TlBaBiWO$_{6}$ (R3) | DFT-r2SCAN | formation enthalpy: -2.07 eV/atom
YZrOs$_{4}$ (P6$_{3}$mc) | DFT-r2SCAN | formation enthalpy: -0.36 eV/atom
Ir$_{11}$Pt$_{2}$CdSn$_{12}$Bi$_{2}$ (P-3m1) | DFT-r2SCAN | formation enthalpy: -0.24 eV/atom
Hf3S4 (P63/mmc) | DFT-r2SCAN | formation enthalpy: -1.63 eV/atom
Hg$_{2}$SbF$_{6}$ (P-1) | r2SCAN+rVV10 | formation enthalpy: -2.04 eV/atom
BaTi$_{6}$Tc$_{4}$Bi$_{2}$ (P4/mmm) | DFT-r2SCAN | formation enthalpy: -0.59 eV/atom
AgAl$_{2}$PSeS (Cmc2$_{1}$) | DFT-HSE06 | formation enthalpy: -0.77 eV/atom
KTlLa$_{2}$Se$_{4}$ (P2/m) | r2SCAN+rVV10 | formation enthalpy: -1.87 eV/atom
GaAs$_{3}$O$_{9}$ (Cc) | DFT-r2SCAN | formation enthalpy: -1.38 eV/atom
PdSbAs (P2$_{1}$3) | DFT-r2SCAN | formation enthalpy: -0.33 eV/atom
CsCa7W8O31F (P1) | r2SCANh | formation enthalpy: -2.77 eV/atom
V$_{2}$Ag$_{6}$C (P-3m1) | DFT-r2SCAN | formation enthalpy: -0.12 eV/atom
Rb2PdH4 (P42/mnm) | DFT-r2SCAN | formation enthalpy: -0.34 eV/atom
ScNbRu$_{2}$ (F-43m) | DFT-r2SCAN | formation enthalpy: -0.03 eV/atom
Ba$_{3}$GeO$_{4}$ (P-4) | DFT-r2SCAN | formation enthalpy: -2.52 eV/atom
Ti$_{3}$W$_{7}$N$_{12}$ (P-31m) | DFT-r2SCAN | formation enthalpy: -0.79 eV/atom
Ag$_{5}$Cd$_{3}$MnAlGe$_{2}$Te$_{6}$Se$_{6}$ (P1) | r2SCAN+rVV10 | formation enthalpy: -0.35 eV/atom
Mn$_{3}$Pd$_{5}$CuPb (Pmm2) | DFT-r2SCAN | formation enthalpy: -0.37 eV/atom
BaSr$_{2}$(O$_{2}$)$_{3}$ (P-1) | DFT-r2SCAN | formation enthalpy: -2.08 eV/atom
TaMoN (P4/nmm) | rev-vdW-DF2 | formation enthalpy: -0.88 eV/atom
NaLiBi$_{2}$Se$_{4}$ (R-3m) | r2SCAN+rVV10 | formation enthalpy: -0.84 eV/atom
Ti$_{3}$Ga$_{2}$N$_{2}$ (P6$_{3}$/mmc) | DFT-r2SCAN | formation enthalpy: -1.25 eV/atom
AlB2-type GdB$_{2}$ | DFT-r2SCAN | formation enthalpy: -0.52 eV/atom
VW4O12 (Immm) | DFT-r2SCAN | formation enthalpy: -2.25 eV/atom
RbBa$_{4}$TaNb$_{12}$O$_{22}$ (I4mm) | DFT-r2SCAN | formation enthalpy: -2.70 eV/atom
Ho8Mg5Ni6 (P4/mbm) | DFT-r2SCAN | formation enthalpy: -0.27 eV/atom
BaTaSbO$_{6}$ (P312) | DFT-r2SCAN | formation enthalpy: -2.64 eV/atom
Li$_{11}$B$_{12}$C$_{12}$ (P-31m) | DFT-r2SCAN | formation enthalpy: -0.40 eV/atom
RbAg$_{2}$Te$_{2}$ (I4/mmm) | DFT-r2SCAN | formation enthalpy: -0.49 eV/atom
Ni$_{2}$Pd$_{3}$Be$_{3}$ (P4/mmm) | DFT-r2SCAN | formation enthalpy: -0.41 eV/atom
CsSc$_{6}$Ta$_{6}$Ge$_{3}$C$_{6}$Cl$_{6}$ (P-62m) | DFT-r2SCAN | formation enthalpy: -1.27 eV/atom
CoNi$_{7}$ (Fm-3m) | DFT-r2SCAN | formation enthalpy: 0.00 eV/atom